{"compound": "Ni₃Al₅", "space_group": "C2/m, No. 12", "system": "iron-on-nickel substitution (site 2 of 2), 8.33% Fe doping", "method": "GGA-PBEsol", "lattice constant a [Å]": 9.314, "lattice constant b [Å]": 5.421, "lattice constant c [Å]": 4.400, "mean distance from the doped site to its 12 nearest neighbours [Å]": 2.637, "change in volume per atom [%]": 0.068}
{"compound": "Au", "space_group": "Fm-3m", "lab value": "a = 4.078 Å (fcc)", "method": "GGA-PBEsol", "lattice constant a [Å]": 4.104}
{"compound": "TiSiO₄", "space_group": "C2, No. 5", "system": "fluorine-on-oxygen substitution (site 4 of 5), 4.17% F doping", "method": "GGA-PBE", "lattice constant a [Å]": 5.675, "lattice constant b [Å]": 9.828, "lattice constant c [Å]": 9.067, "mean distance from the doped site to its 2 nearest neighbours [Å]": 1.774, "change in volume per atom [%]": 1.247}
{"compound": "G-phase MnAl₁₂", "lab value": "a = 7.5 Å (1/0 cubic approximant)", "method": "r²SCAN", "lattice constant a [Å]": 7.408, "density [g/cm³]": 3.094, "mean distance to the nearest neighbour [Å]": 2.640, "shortest distance between two atoms [Å]": 2.640}